We ran rVV10 on C4H20B4Cl2N2O6 [P-1] (+1.6% uniaxial strain along [010]) and found that its E_strained − E_unstrained is 0.136 meV/atom and its uniaxial stress (tension positive) is 0.287 GPa.